Calculated properties

At the r2SCAN+rVV10 level, the band of the symmetric C-H stretch of CH3 bonded to N (one mode per cell) at the reacting site after the step SiMe3(NMe2) → SiMe3* + NMe2* on W(110) bearing 0.5 ML O at threefold hollow sites in a (2×1) arrangement (simulation cell of 1.1 nm²) (remark: such values missed their lab check in r2SCAN+rVV10; the product may have lower forms) shows a band position (harmonic approximation) of 2985 cm-1, an anharmonic wavenumber estimated from a Morse potential of 2845 cm-1 and a harmonic wavenumber after deuteration (H → D) of 2140 cm-1. According to rev-vdW-DF2, monolayer ZrS2 on a polar monolayer of α-In2Se3-type In2Te3 (2×2 on √3×√3 cells, rotated by 30°, the polar layer strained to fit, the polar layer's dipole away from ZrS2, which lies on its sixfold side) (remark: not checked against measurements; sensitive to the choice of valence shells) has an interlayer binding energy of 15.67 meV Å⁻² and a distance from the top atomic plane of the lower layer to the bottom atomic plane of the upper layer of 3.290 Å. At the r2SCAN+rVV10 level, wurtzite GaN with Sr on 16.7% of the cation sites and Sn on 16.7% of the cation sites (stress-free, one quasi-random Ga32Sr8Sn8N48 cell, lowest unconstrained path found for polarization reversal in 48 formula units) (remark: not checked against measurements) shows a polarization switching barrier of 67.4 meV per formula unit. At the DD-RSH-CAM level, interstitial O in Ga7AlAs8 in F-43m (an ordered alloy) (remark: a lower state may be missing; spin-orbit coupling matters here, and is left out; this method missed its lab check) shows a (0/2-) thermodynamic transition level above the valence band edge of 1.38 eV and a (0/2-) thermodynamic transition level below the conduction band edge of 0.32 eV. According to HISS, the Co_B defect in cubic boron nitride (spin-polarized, total moment 2 μB at charge state 0 and 3 μB at charge state -1) (remark: such barriers missed their lab check, and real ones can be far lower) has a nonradiative hole capture barrier in the Marcus approximation, charge state -1 before capture of 1.28 eV. At the ωB97M-V//r2SCAN+rVV10 level, Cr(CO)6 adsorbed on bare monoclinic ZrO2(-111) (coverage 0.75 per nm², intact) (remark: not checked against measurements) shows an adsorption energy (negative if bound) of -1.29 eV. According to PBEsol on HSE06 geometries, Sr on La's site next to interstitial H in hexagonal La2O3 in P-3m1 (charge -1, spin 1/2, about Cs symmetry) (remark: this charge is never the stable one) has a total spin population on the H atoms of 0.55 electrons, a total spin population on the La atoms of 0.03 electrons, a total spin population on the O atoms of 0.42 electrons and a total spin population on the Sr atoms of 0.00 electrons. At the transition-state theory with Eckart tunneling on ωB97M-V//ωB97X-D3(BJ) (ωB97X-V for some structures) level, the gas-phase insertion RuCl2(CO)3 + SiF2 → Ru(SiClF2)Cl(CO)3 (remark: this method missed its lab check on rates; in ωB97M-V at 300 °C it's limited by collisions, so only an upper bound; part of the path wasn't followed, so the barrier may be higher; overstated, as the saddle lies below the reactants; may be far slower at low pressure) shows a common logarithm of the high-pressure limiting rate coefficient in cm³ molecule⁻¹ s⁻¹ at 100 °C of -9.5, a common logarithm of the high-pressure limiting rate coefficient in cm³ molecule⁻¹ s⁻¹ at 200 °C of -9.5, a common logarithm of the high-pressure limiting rate coefficient in cm³ molecule⁻¹ s⁻¹ at 300 °C of -9.4 and a common logarithm of the high-pressure limiting rate coefficient in cm³ molecule⁻¹ s⁻¹ at 400 °C of -9.4. At the LAK ΔSCF on r2SCAN geometries level, a Zn atom (neighbours O at 2.02, 2.05, 2.06 and 2.06 Å; H at 1.74 Å; nearest metal In at 2.99 Å; 1.74 Å from the defect) at interstitial H (charge -1; as H on metal; nearest metals Zn at 1.7 Å, In at 1.8 Å, In at 2.8 Å, In at 2.8 Å and Ga at 3.4 Å) in amorphous In-Ga-Zn oxide (In:Ga:Zn = 3:1:2) (remark: not checked against measurements; a learned potential made the glass; usually not the lowest form at this charge; without the cell's charged background, about 0.2 eV higher per unit of positive charge) shows a Zn 2p BE shift vs. mean Zn BE of the defect-free film of 0.08 eV. According to r²SCAN, O-site N complexed with added H near the boundary between amorphous Al₂O₃ and the (001) face of bixbyite In₂O₃ (in the bixbyite In₂O₃ region, d = 2.5 Å from interface 1) (remark: one site in one model; includes a wider rearrangement of the stack; the passivant doesn't stay bonded at the defect; not checked against measurements) has an energy gain on capture of a free H atom (positive if bound) without change of the charge state +3 of 2.79 eV. According to r²SCAN, interstitial B at the coincidence interface of tetragonal WSi2(110) with Ta-terminated WC-type TaN(0001) (one solute atom per 0.71 nm², matched at 4:9 surface cells, rotated by 0.2°, TaN strained by 3.1% and 2.3%) (remark: not checked against measurements; an idealized interface, with no sites tried inside the TaN; the host has moments that may be an artifact; the conductor would break within itself first) has an EFS^seg, bulk WSi₂ interstitial site to TaN fracture surface (negative if bound) of -3.19 eV. According to HSE06 on r2SCAN geometries, a Ga atom (neighbours O at 1.82, 1.84 and 1.86 Å; H at 1.68 Å; nearest metal Zn at 2.77 Å; 1.68 Å from the defect) at an O vacancy with one H 4.0 Å away (charge -1; as H on metal; the missing O was bonded to 1 Ga and 2 Zn; the metals nearest to the vacant site are Zn at 1.4 Å, Zn at 1.7 Å, Ga at 2.1 Å, Ga at 3.1 Å and Zn at 3.2 Å) in amorphous gallium zinc oxide with an atomic Ga:Zn ratio of 1:2 (remark: such values missed their lab check; a learned potential made the glass; metals trap two of the electrons, and in HSE06 such forms are almost never as stable as charge +1) has a NQCC C_Q for Ga-71 of -12.4 MHz and an asymmetry parameter η of the electric field gradient tensor of 0.67. At the transition-state theory on RPBE with r2SCAN+rVV10's prefactor level, a single W adatom on Cu(100) with Ga in a quarter of its top layer (remark: not checked against measurements; the adatom is metastable, as it's lower once it enters or rearranges the surface; functionals disagree on its spin; the added element's arrangement is assumed; the prefactor is assumed, and may be tenfold off) shows a rate constant kex(25 °C) per path for exchange with a surface atom of 1.4e+08 s⁻¹, a rate constant kex(100 °C) per path for exchange with a surface atom of 9.6e+08 s⁻¹, a rate constant kex(250 °C) per path for exchange with a surface atom of 8.9e+09 s⁻¹ and a rate constant kex(400 °C) per path for exchange with a surface atom of 3.1e+10 s⁻¹. According to GGA-PBEsol, the O_Ge defect in zincblende Ge₀.₅Si₀.₅ in F-43m, #216 (charge state -1, 1 unpaired e⁻, O relaxed off-site like an interstitial next to a vacancy, ordered model) (remark: from a small supercell, whose images affect the defect strongly; rough, as an atom is too loosely held to be harmonic; the force constants are rough) has a k_stretch(O–Si) for the 2 nearest Si neighbouring O or its starting site of 16.5 eV/Å² and an O–Si bond-stretching force constant (3rd to 4th closest Si atoms among the neighbours of O and of its original site) of 0.5 eV/Å². According to RPBE, Sb at the Σ11 (332)[1-10] symmetric tilt grain boundary in bcc Mo (one solute atom per 0.93 nm²) (remark: only its sign in r2SCAN was checked against measurements) has a Rice-Wang embrittlement energy per solute atom, signed negative for embrittlers and positive for cohesion enhancers, solute not redistributed after cleavage of -1.56 eV. At the LAK on r2SCAN geometries level, an H atom (neighbours Ga at 1.59 Å (which has 3 O), In at 2.16 Å (5 O); nearest O at 2.31 and 2.36 Å) at an O vacancy with one H 2.7 Å away (charge 0; as H on metal; the missing O was bonded to 2 In and 2 Ga; the metals nearest to the vacant site are In at 1.9 Å, Ga at 2.1 Å, In at 2.2 Å, Ga at 2.5 Å and Ga at 3.6 Å) in amorphous In-Ga oxide (In:Ga = 2:1) (remark: not checked against measurements; a learned potential made the glass; this form is never the stable one in HSE06) shows an isotropic ¹H HFCC of 73.1 MHz, a ¹H HFCC (smallest-magnitude principal component) of 70.0 MHz, an A_mid(¹H) (hyperfine principal value of intermediate magnitude) of 71.2 MHz and a principal value of A(¹H) with the largest magnitude of 78.2 MHz. According to PBEsol ΔSCF on r2SCAN geometries, a Mg_Ga-Liᵢ pair in zincblende gallium monoarsenide (charge 0, atom: Mg with 4 As at 2.52 to 2.60 Å and 1 Li at 2.89 Å, part of the defect) (remark: such values missed their lab check, which had only other elements; one k-point can split like atoms by about 0.3 eV; the frozen core may make Mg's shifts 10 to 20% too large) has a Mg 2p core-level binding energy shift relative to substitutional Mg on the Ga site in charge state -1 of 0.34 eV. According to HSE06 on r2SCAN geometries, a Ga atom (bonded to 4 O; 2.79 Å from the defect) at interstitial H (charge -1; as H on metal; nearest metals Ga at 1.6 Å, Zn at 1.8 Å, Ga at 2.8 Å, Ga at 2.9 Å and In at 3.1 Å) in amorphous multicomponent oxide with In, Ga and Zn cations in a mole ratio of 1:4:1 (remark: such values missed their lab check; a learned potential made the glass; usually not the lowest form at this charge; includes a lasting rearrangement of the glass) has a NQCC C_Q for Ga-71 of 17.9 MHz. According to r²SCAN, a Ga vacancy near the interface of Al2O3 on Ga-terminated GaAs(001) (0.1 Å into the GaAs from interface 1, the upper cation-terminated (001) face of GaAs against Al2O3, at a site bonded to 2 As + 3 O, Fermi level at the VBM of GaAs, against α-Ga) (remark: one site in one model; includes a wider rearrangement of the stack; not checked against measurements) has a ΔEf, charge state -1 of 2.88 eV. At the rev-vdW-DF2 level, Zr in place of one Rh atom 5.2 Å below the Rh(110) surface shows a Zr height above the topmost atoms of the clean surface of -5.24 Å, an off-site displacement of Zr of 0.01 Å, a shortest Zr–Rh distance of 2.68 Å, a net Bader charge of Zr of 1.57 e and a greatest distance moved by a host atom of 0.11 Å. According to rev-vdW-DF2//r2SCAN+rVV10, the etch step Cl2(g) → Cl (held as an anion, near the surface but with no covalent bond to it) + Cl (on 1 Se) (Cl2 breaking its Cl-Cl bond) on monolayer WSe2 (in-plane cell area of 1.51 nm²) (remark: not checked against measurements) has an activation energy Ea with respect to the adsorbed reactant state of 0.99 eV, a transition-state energy minus the sum of the isolated reactant energies of 0.67 eV and an energy barrier for the reverse reaction of 0.19 eV. At the PBE0-D3(BJ)/SMD//B3LYP-D4 level, the aqueous cleavage of the Si-C bond of Si(OH)-CH2 at a corner of the cage Si4(CH2)6, whose other corners bear H (a cluster model of SiC) by water (3 further explicit waters, in pure water, dissociative path) (remark: this method missed its lab check; no saddle was found, so a constrained structure stands in for it) shows a ΔG of TS2 vs. separated reactants (Si–O formation, 25 °C) of 107.0 kJ/mol. According to harmonic transition-state theory on r2SCAN+rVV10//rev-vdW-DF2, the reaction (CH3)2NNH2* → N(CH3)2* + NH2* on Ru(0001) precovered with 0.6 cymene per nm² (1.59 nm² cell, cymene: p-cymene) (remark: the same calculation in rev-vdW-DF2 missed its lab check on clean surfaces' barriers; any barrier to entering the layer is left out; may be too fast, as any rise to the separated fragments isn't counted) has a log10 of the reactive uptake coefficient at 300 °C, excluding site blocking by the layer of 0.0. At the r2SCAN ΔSCF level, a hydroxyl's O at interstitial H (charge +1) in amorphous In-Zn oxide (In:Zn = 1:1) (remark: a learned potential made the glass; some sites aren't minima in HSE06; some sites include a lasting rearrangement of the glass) shows a 1σ spread of the O 1s core-level binding-energy shift over 28 sites of 0.39 eV. According to harmonic transition-state theory on r2SCAN+rVV10//rev-vdW-DF2, the reaction SiClN(C(CH3)(NCH3))(CH3)* → Me-amd* + SiCl* on Co/Si-terminated CoSi2(110) (Me-amd: N,N'-dimethylacetamidinate) (remark: the same calculation in rev-vdW-DF2 missed its lab check on barriers) has a log10(k1/s⁻¹), forward step, T = 200 °C of 9.5, a log10(k1/s⁻¹), forward step, T = 300 °C of 10.2, a log10(k1/s⁻¹), forward step, T = 400 °C of 10.6 and a common logarithm of the rate constant of the back reaction in s⁻¹ per site, at 300 °C and unit coverages of 2.9. At the HSE06 on r2SCAN geometries level, the recoil ejection of F from the surface of GaN(10-10) with one F on each top Ga and one H on each top N (0.99 nm² slab at 0 K, outermost F launched along the outward normal, 1 bond to substrate Ga) (remark: not checked against measurements) shows an unrelaxed removal energy of neutral F (all atoms fixed) of 5.62 eV. At the DD-PBE0 on r2SCAN geometries level, an extra Ir atom in hydrogenated amorphous silicon carbide (SiC:H) with 42% H (Fermi level at mid-gap) (remark: not checked against measurements; the glass is a bond-switching model; no lower charge was tried) shows a stable charge state q of -1 e. At the HSE06-D3(BJ)//r2SCAN+rVV10 with a CCSD(T) cluster correction level, the etch step (*N)2(*NH)Si(OH) + HF(g) + H2O(g) → (*N)(*NH)SiF(OH) + *NH + H2O(g) (HF breaking the Si-N back bond (to *N), with H2O as the proton's relay) on β-Si3N4(0001) with 6.0 OH and 6.0 NH per nm² (1.50 nm² cell) (remark: r2SCAN+rVV10 missed its lab check on barriers; a higher saddle may lie on the way; the saddle covers only a later part of the step; the saddle covers only part of the step; the surface is metastable, as it has a lower form) shows a backward activation energy Ea,b (adsorbed products as reference) of 0.81 eV. According to transition-state theory on r2SCAN+rVV10 with RPBE's prefactor, a single Fe adatom at an A step (with a square microfacet) of Co(0001) (remark: this method missed its lab check on barriers) has a step-down hop rate per path at 25 °C of 1.6e-07 s⁻¹, a step-down hop rate per path at 100 °C of 0.0012 s⁻¹, a step-down hop rate per path at 250 °C of 28 s⁻¹ and a step-down hop rate per path at 400 °C of 7600 s⁻¹. According to PBEsol ΔSCF on HSE06 geometries, an O atom (bonded to 4 Zr at 2.08 to 2.40 Å; 2.6 Å from the defect's centre; 6.0 Å into the amorphous ZrO2 from the interface) at an O vacancy (charge +2; 5.7 Å into the amorphous ZrO2 from the interface) in a stack of amorphous ZrO₂ film on amorphous Al₂O₃ (remark: atoms' shifts narrowly missed their lab check; one small model of the interface; includes a wider rearrangement of the stack) has an O 1s core-electron binding energy shift (ΔCEBE), zeroed at the interior average of the amorphous ZrO₂ film without the defect of 0.29 eV, an initial-state contribution to the O 1s core-level shift relative to the mean line position inside defect-free amorphous ZrO₂ of 0.37 eV and an O 1s CLS, screening part (ref. mean line inside defect-free a-ZrO₂) of -0.08 eV. According to HSE, a N_O-Zr_Al pair in alpha-aluminum(III) oxide in R-3c, #167 (charge +1, spin 1/2, about C1 symmetry, nucleus: O with 4 Al at 1.85 to 2.02 Å, 2.62 Å from the atom with the most spin) has a ¹⁷O A_iso of -15.4 MHz, an A_dip(¹⁷O) (A∥ = A_iso + 2A_dip) of -7.76 MHz, a CQ(¹⁷O) of 2.31 MHz, a ηQ of 0.53, an integrated spin magnetization in the atom's Voronoi volume of 0.044 electrons and a PAW-sphere s spin population of the atom of 0.002 electrons. At the r²SCAN level, a B_Si-Si_Hf pair in zircon-type hafnium(IV) silicate (charge -1, Cs symmetry, local vibrational mode: the 3rd highest of 3, in a phonon gap) shows an angle between the c axis and the displacement of the defect B atom of 78 degrees.